compound & functional & work of separation [J/m2] & shortest interatomic distance across the interface [Å] & interface dipole barrier [eV] \\
\hline
rhombohedral Sr₃V₂O₈ (01-12) deposited on tetragonal MgH₂ (100) & r²SCAN+rVV10 & 1.23 & 1.99 & -1.40 \\
orthorhombic FeAs₂ (010) deposited on orthorhombic LaYO₃ (110), lattice match 2 & r²SCAN+rVV10 & 0.909 & 1.83 & 3.49 \\